Computed values

[HSE06] Ba2RuRhPb2 (P-4m2): c33 = 33.48 GPa, c44 = 11.08 GPa, Poisson's ratio (Voigt–Reuss–Hill average) = 0.256, polycrystalline longitudinal elastic wave velocity vl = 2.727 km/s, S-wave velocity of the polycrystalline material = 1.563 km/s, Debye temperature from elastic constants = 166.7 K
[PBEsol] CaMgSn (P4/nmm): c33 = 78.17 GPa, c44 = 26.20 GPa, Poisson's ratio (Voigt–Reuss–Hill average) = 0.237, polycrystalline longitudinal elastic wave velocity vl = 4.558 km/s, S-wave velocity of the polycrystalline material = 2.675 km/s, Debye temperature from elastic constants = 294.9 K
[PBEsol] Ca3SeO6 (R-3): c33 = 212.4 GPa, c44 = 50.59 GPa, highest Gamma-point phonon wavenumber of the calculated cell = 716.4 1/cm, Poisson's ratio (Voigt–Reuss–Hill average) = 0.292, polycrystalline longitudinal elastic wave velocity vl = 6.966 km/s, S-wave velocity of the polycrystalline material = 3.773 km/s
[HSE06] LaRu2SiAs (I4mm): c33 = 175.6 GPa, c44 = 90.98 GPa, Poisson's ratio (Voigt–Reuss–Hill average) = 0.221, polycrystalline longitudinal elastic wave velocity vl = 5.639 km/s, S-wave velocity of the polycrystalline material = 3.376 km/s, Debye temperature from elastic constants = 425.1 K
[PBEsol] AgLa2C3O9F (P-6m2): c33 = 160.2 GPa, c44 = 17.67 GPa, Poisson's ratio (Voigt–Reuss–Hill average) = 0.360, polycrystalline longitudinal elastic wave velocity vl = 5.421 km/s, S-wave velocity of the polycrystalline material = 2.539 km/s, Debye temperature from elastic constants = 370.0 K
[HISS] MgY2ScAs (P4/mmm): c33 = 140.9 GPa, c44 = 29.46 GPa, Poisson's ratio (Voigt–Reuss–Hill average) = 0.228, polycrystalline longitudinal elastic wave velocity vl = 5.552 km/s, S-wave velocity of the polycrystalline material = 3.295 km/s, Debye temperature from elastic constants = 350.1 K
[CAM-B3LYP] CsRb2PF6 (R3): c33 = 17.84 GPa, c44 = 1.69 GPa, Poisson's ratio (Voigt–Reuss–Hill average) = 0.395, polycrystalline longitudinal elastic wave velocity vl = 2.029 km/s, S-wave velocity of the polycrystalline material = 0.846 km/s, Debye temperature from elastic constants = 101.9 K
[PBEsol] Zr6GaZn (P-6m2): c33 = 173.8 GPa, c44 = 46.94 GPa, Poisson's ratio (Voigt–Reuss–Hill average) = 0.330, polycrystalline longitudinal elastic wave velocity vl = 4.728 km/s, S-wave velocity of the polycrystalline material = 2.380 km/s, Debye temperature from elastic constants = 293.3 K